Simulation summary

* Hf3Ni4Bi2Sb2 (space group I-42m): r²SCAN electron density-of-states effective mass 0.46 m_e, CB effective density of states at room temperature 8e+18 per cm³, energy separation to the next conduction band 0.09 eV, hole mass 0.57 m_e, density of states effective mass of holes 1.7 m_e, effective density of states in the valence band at room temperature 5.4e+19 per cm³
* FrGdTe4 (space group P4/nbm): r²SCAN+rVV10 electron density-of-states effective mass 2.0 m_e, CB effective density of states at room temperature 7e+19 per cm³, energy of the next same-spin conduction band above the lowest conduction band 0.00 eV, hole mass 0.47 m_e, density of states effective mass of holes 1.2 m_e, effective density of states in the valence band at room temperature 3.1e+19 per cm³
* Rb2PbCl4 (space group Pbam): r²SCAN+rVV10 electron density-of-states effective mass 2.2 m_e, CB effective density of states at room temperature 8.4e+19 per cm³, energy separation to the next conduction band 0.00 eV, hole mass 1.7 m_e, density of states effective mass of holes 1.8 m_e, effective density of states in the valence band at room temperature 6.2e+19 per cm³
* GaMo3S6 (space group Imm2): r²SCAN electron density-of-states effective mass 1.7 m_e, CB effective density of states at room temperature 5.5e+19 per cm³, energy separation to the next conduction band 0.05 eV, hole mass 11 m_e, density of states effective mass of holes 13 m_e, effective density of states in the valence band at room temperature 1.1e+21 per cm³
* C6H12CuN6O10 (space group P-1): r²SCAN+rVV10 electron density-of-states effective mass 14 m_e, CB effective density of states at room temperature 1.3e+21 per cm³, energy of the next same-spin conduction band above the lowest conduction band 2.05 eV, exchange splitting between the conduction band minima of the two spin channels 2.08 eV, hole mass 30 m_e, density of states effective mass of holes 12 m_e
* CoMn4O8 (space group R-3m): r²SCAN+U electron density-of-states effective mass 2.1 m_e, CB effective density of states at room temperature 7.9e+19 per cm³, energy of the next same-spin conduction band above the lowest conduction band 0.13 eV, exchange splitting between the conduction band minima of the two spin channels 0.51 eV, hole mass 1.8 m_e, density of states effective mass of holes 2.9 m_e
* CsHIBr (space group Pm): r²SCAN+rVV10 electron density-of-states effective mass 0.51 m_e, CB effective density of states at room temperature 9.1e+18 per cm³, energy separation to the next conduction band 0.20 eV, hole mass 0.86 m_e, density of states effective mass of holes 4.4 m_e, effective density of states in the valence band at room temperature 2.3e+20 per cm³
* ordered LiVSe1.5S0.5 (space group P3m1): r²SCAN electron density-of-states effective mass 2.7 m_e, CB effective density of states at room temperature 1.1e+20 per cm³, energy of the next same-spin conduction band above the lowest conduction band 0.22 eV, hole mass 2.5 m_e, density of states effective mass of holes 4.0 m_e, effective density of states in the valence band at room temperature 2e+20 per cm³
* Na2ScMoO4 (space group P2/m): r²SCAN+U electron density-of-states effective mass 3.8 m_e, CB effective density of states at room temperature 1.8e+20 per cm³, energy of the next same-spin conduction band above the lowest conduction band 0.03 eV, hole mass 3.4 m_e, density of states effective mass of holes 4.4 m_e, effective density of states in the valence band at room temperature 2.3e+20 per cm³
* ordered AlSeBr0.5Cl0.5 (space group Cm): r²SCAN+rVV10 electron density-of-states effective mass 1.8 m_e, CB effective density of states at room temperature 5.9e+19 per cm³, energy separation to the next conduction band 0.46 eV, hole mass 1.8 m_e, density of states effective mass of holes 2.9 m_e, effective density of states in the valence band at room temperature 1.2e+20 per cm³
* Ac2ScMoO6 (space group P21/c): r²SCAN+U electron density-of-states effective mass 1.8 m_e, CB effective density of states at room temperature 6e+19 per cm³, energy of the next same-spin conduction band above the lowest conduction band 0.21 eV, hole mass 3.7 m_e, density of states effective mass of holes 4.9 m_e, effective density of states in the valence band at room temperature 2.7e+20 per cm³
* KTl2PrI6 (space group R3): r²SCAN+rVV10 electron density-of-states effective mass 5.4 m_e, CB effective density of states at room temperature 3.2e+20 per cm³, energy separation to the next conduction band 0.00 eV, hole mass 1.3 m_e, density of states effective mass of holes 1.2 m_e, effective density of states in the valence band at room temperature 3.4e+19 per cm³
* NaPb2AlF8 (space group P-1): r²SCAN electron density-of-states effective mass 1.1 m_e, CB effective density of states at room temperature 2.8e+19 per cm³, energy separation to the next conduction band 0.59 eV, hole mass 3.5 m_e, density of states effective mass of holes 6.6 m_e, effective density of states in the valence band at room temperature 4.3e+20 per cm³
* Na2Sn3Cl8 (space group C2/m): r²SCAN+rVV10 electron density-of-states effective mass 0.77 m_e, CB effective density of states at room temperature 1.7e+19 per cm³, energy separation to the next conduction band 0.43 eV, hole mass 4.0 m_e, density of states effective mass of holes 6.7 m_e, effective density of states in the valence band at room temperature 4.3e+20 per cm³
* C18H24K2O8S2 (space group P-1): r²SCAN+rVV10 electron density-of-states effective mass 7.0 m_e, CB effective density of states at room temperature 4.7e+20 per cm³, energy separation to the next conduction band 0.13 eV, hole mass 16 m_e, density of states effective mass of holes 13 m_e, effective density of states in the valence band at room temperature 1.1e+21 per cm³
* K3AgZr2Se6 (space group C2/m): r²SCAN+rVV10 electron density-of-states effective mass 2.3 m_e, CB effective density of states at room temperature 8.5e+19 per cm³, energy separation to the next conduction band 0.07 eV, hole mass 0.94 m_e, density of states effective mass of holes 2.2 m_e, effective density of states in the valence band at room temperature 8.3e+19 per cm³